hcp Al(10-11) slab (space group P6₃/mmc), 19.6 Å film | rev-vdW-DF2 | vacuum work function: 4.24 eV [experimental value: Al (Fm-3m): work function = 4.1 eV (gate electrode metal)]